DFT-LDA gives orthorhombic CAuClSe (#63) an electron effective mass of 0.96 m0.

HSE predicts that tetragonal MgCd$_{3}$Te$_{4}$ (#121) (+1.5% biaxial strain in the (110) plane, other dimensions held) has an electron effective mass of 0.12 m0.

HSE predicts that tetragonal Sr$_{4}$ZnCdSn$_{4}$O$_{2}$S$_{12}$ (#81) (on the lattice of Sr4ZnCdGe4O2S12) has an electron effective mass of 0.27 m0.

r²SCAN gives anosovite-type tritantalum pentanitride (-0.5% biaxial strain in the (100) plane) an electron effective mass of 0.44 m0.

r2SCAN+SOC predicts that triclinic C$_{12}$H$_{16}$Cl$_{4}$N$_{2}$O$_{6}$Pt (#2) (at 2 GPa) has an electron effective mass of 1.80 m0.

mTASK gives trigonal CdSnCl$_{6}$ (#149) an electron effective mass of 0.42 m0.

MS-PBEl gives trigonal PbMn$_{2}$F$_{6}$ (#162) an electron effective mass of 0.64 m0.

r²SCAN gives Ge6SSe3Te2 (P3m1) (+3% biaxial strain in the (0001) plane) an electron effective mass of 0.29 m0.

r²SCAN predicts that rhombohedral Ag$_{3}$SO$_{3}$F$_{3}$ (#146) has an electron effective mass of 0.78 m0.

SCAN gives cubic SrGeBr$_{6}$ (#225) an electron effective mass of 0.35 m0.

r²SCAN predicts that scheelite-type calcium molybdenum oxide (+0.8% biaxial strain in the (100) plane) has an electron effective mass of 2.68 m0.

DFT-LDA predicts that orthorhombic Li$_{2}$SnO$_{3}$ (lithium metastannate) (#36) has an electron effective mass of 0.45 m0.

r2SCAN+D3(BJ) gives Ga6Al2Se5S3 (P3m1) (+3% biaxial strain in the (0001) plane) (remark: doubtful) an electron effective mass of 0.60 m0.

HSE06+D3(BJ) predicts that triclinic C$_{6}$H$_{2}$B$_{2}$F$_{2}$Se$_{4}$ (#2) (remark: doubtful) has an electron effective mass of 1.09 m0.

r²SCAN gives monoclinic Pb$_{2}$Cd$_{3}$SeTe$_{4}$ (#8) an electron effective mass of 0.62 m0.

AM05 gives higher manganese silicide Mn$_{4}$Si$_{7}$ (-1.6% uniaxial strain along [001]) (remark: doubtful) an electron effective mass of 4.89 m0.

GGA-PBEsol predicts that cubic Ba$_{2}$CrNbO$_{6}$ (#225) (-0.8% uniaxial strain along [111]) (remark: not the ground state) has an electron effective mass of 0.57 m0.

DFT-LDA predicts that triclinic C$_{9}$H$_{7}$N$_{3}$OS (#2) (remark: doubtful) has an electron effective mass of 4.76 m0.

HSE gives Li2RaPbSe4 (I-42m, no. 121) an electron effective mass of 0.43 m0.

HSE06+D3(BJ) gives triclinic C$_{7}$H$_{5}$Br$_{2}$NO$_{2}$ (#2) (-1% uniaxial strain along [010]) (remark: doubtful) an electron effective mass of 4.92 m0.

r²SCAN gives cubic BeZn$_{3}$Se$_{4}$ (#215) (-1.5% uniaxial strain along [001]) an electron effective mass of 0.16 m0.

r²SCAN predicts that monoclinic Sr$_{2}$Nb$_{2}$O$_{7}$ (strontium pyroniobate) (#12) (remark: doubtful) has an electron effective mass of 2.20 m0.

GGA-PBEsol predicts that RbTlSc2Se4 (P-6m2) has an electron effective mass of 0.75 m0.

GLLB-SC predicts that tetragonal BeZn$_{4}$Se$_{5}$ (#82) (on the lattice of BeCd4Se5) has an electron effective mass of 0.12 m0.